DFT results

[hybrid DFT (HSE06)] Pb7Br2F12 in P-6: calculated band gap = 5.2 eV
[hybrid DFT (HSE06)] V3(PO4)2 in P-1: calculated band gap = 3.3 eV
[hybrid DFT (HSE06)] Sr₃Si₄P₆ in P2₁/m: calculated band gap = 1.2 eV
[hybrid DFT (HSE06)] C9H10N4O in P-1: calculated band gap = 4.5 eV
[hybrid DFT (HSE06)] K₂PbP₄O₁₂ in I-4: calculated band gap = 6.7 eV
[r²SCAN+rVV10] C₃₀H₂₄N₄O₂ in P1: calculated band gap = 2.5 eV
[r²SCAN+rVV10] Sr₄RhBr₃ in P2/c: calculated band gap = 0.0 eV
[hybrid DFT (HSE06)] Gd₃Cu₃Sb₄ in I-43d: calculated band gap = 0.5 eV
[hybrid DFT (HSE06)] EuNpO3 in Pnma: calculated band gap = 1.6 eV
[DFT (r2SCAN)] BaZn₃Ga₂ in C2/m: calculated band gap = 0.0 eV
[hybrid DFT (HSE06)] Sr₂MnNbO₆ in I4/mmm: calculated band gap = 2.3 eV
[r²SCAN+rVV10] CsCuCl2F in Fmmm: calculated band gap = 0.8 eV
[hybrid DFT (HSE06)] TlAg₃Br₂Cl₆ in C2/m: calculated band gap = 0.5 eV
[DFT (r2SCAN)] Y₃PSe₂ in Immm: calculated band gap = 0.0 eV
[hybrid DFT (HSE06)] KSn2VBr8 in P-1: calculated band gap = 2.2 eV
[hybrid DFT (HSE06)] CaPdF₆ in R-3: calculated band gap = 4.5 eV
[hybrid DFT (HSE06)] InCrMo2O8 in P-3m1: calculated band gap = 3.5 eV
[DFT (r2SCAN)] Mg₈Zr in I4/mmm: calculated band gap = 0.0 eV
[hybrid DFT (HSE06)] SrNiIO6 in C2: calculated band gap = 2.4 eV
[hybrid DFT (HSE06)] C10H8Cl4O6Pb in C2/c: calculated band gap = 4.7 eV
[DFT (r2SCAN)] Tl₂RuW₃O₁₂ in C2/m: calculated band gap = 0.3 eV
[DFT (r2SCAN)] K₃Sc₃HfS₈ in R-3m: calculated band gap = 1.9 eV
[DFT (r2SCAN)] Mn5Co in Cmmm: calculated band gap = 0.0 eV
[hybrid DFT (HSE06)] KCaCrBr₆ in P-31c: calculated band gap = 3.3 eV
[hybrid DFT (HSE06)] NaHf₂N₃ in Cmcm: calculated band gap = 1.6 eV
[DFT (r2SCAN)] Ba₂BN₂Cl in I4₁32: calculated band gap = 3.2 eV
[hybrid DFT (HSE06)] Ge₂Te₂S in Cmc2₁: calculated band gap = 0.0 eV
[DFT (r2SCAN)] Ni4Zn3Ga2 in C2/m: calculated band gap = 0.0 eV
[hybrid DFT (HSE06)] Fr2TcBr6 in Fm-3m: calculated band gap = 2.8 eV
[hybrid DFT (HSE06)] Na2AmF6 in P-1: calculated band gap = 3.2 eV
[hybrid DFT (HSE06)] CeAgPb in P6₃mc: calculated band gap = 0.0 eV
[hybrid DFT (HSE06)] pašavaite (Pd₃Pb₂Te₂): calculated band gap = 0.0 eV